DFT results

## C24H18Cl4N2O8 (space group P-1)
r2SCAN+rVV10 results
Bader volume averaged over C sites: 8.9 Å^3
Bader volume averaged over H sites: 4.9 Å^3
Bader volume averaged over O sites: 16.3 Å^3
Bader volume averaged over N sites: 13.7 Å^3
Bader volume averaged over Cl sites: 27.2 Å^3

## orthorhombic VIr
r2SCAN results
modulus of rigidity (G): 132 GPa
elastic modulus: 342 GPa
Poisson's coefficient ν: 0.30
density: 14.9 g/cc
bulk modulus: 280 GPa
universal anisotropic index: 0.36

## ordered K1.5Li0.5USe3 (space group C2/m)
HSE06 results
calculated minimum direct energy gap: 2.13 eV

## indium bismuthide (InBi) (space group Fm-3m)
r2SCAN+rVV10 results
unscreened free-electron (Drude) plasma energy: 8.26 eV
first (lowest) plasmon energy: 13.27 eV
LSPR quality factor −ε′/ε″ (λ = 633 nm): 1.4
solar-weighted absorptance of an optically thick sample: 19 %
visible light transmission (VLT) through a 10 nm film: 16 %
avg. Im ε_inter for λ from 800 to 2500 nm: 26

## Ca5Si4 (space group C2/m)
r2SCAN results
ΔH_f: -0.56 eV per atom

## bismuth ruthenium oxide BiRu2O7 (space group I212121)
r2SCAN results
ΔH_f: -0.98 eV per atom

## intermetallic Sr3AgAl3 (space group C2/m)
r2SCAN results
Bader volume averaged over Sr sites: 22.8 Å^3
Bader volume averaged over Ag sites: 32.6 Å^3
Bader volume averaged over Al sites: 35.6 Å^3

## SrZn2Ge2 (space group P4/nmm)
r2SCAN results
ε_1 at 633 nm: 13
optical dielectric constant (imaginary part, 633 nm): 17

## C6H14CuN8O10 (space group P-1)
r2SCAN+rVV10 results
magnetic moment: 0.00 μB/atom

## intermetallic FePd2Pt8 (space group C2/m)
r2SCAN results
magnitude of the Fe spin magnetic moment with spin-orbit coupling: 3.53 μB
magnitude of the Pd spin magnetic moment with spin-orbit coupling: 0.18 μB
magnitude of the Pt spin magnetic moment with spin-orbit coupling: 0.26 μB
total spin mag. moment incl. SO coupling: 5.76 μB per formula unit

## MnNb3O8 (space group Cm)
r2SCAN+U results
saturation magnetisation μ_0M_s: 0.070 T

## ordered Hf0.5Ti0.5IrSb (space group Pm)
r2SCAN results
per-atom electron population of the occupied Hf(5d) states: 3.0
hafnium 5d band centre (filled states only, valence band top at zero): -2.54 eV
per-atom electron population of the occupied Ti(3d) states: 2.8
titanium 3d band centre (filled states only, valence band top at zero): -1.72 eV
per-atom electron population of the occupied Ir(5d) states: 8.1
iridium 5d band centre (filled states only, valence band top at zero): -3.01 eV